compound  space group  case  functional  volume [Å³ per atom]
Ag2GeTe2S  Cmc21  at 3 GPa  PET-OMat-S+D3(BJ) (machine-learned potential)  25.4
cobalt monosilicide  Pnma, No. 62  uniaxial strain ε = -0.5% along [010]  r²SCAN  11.3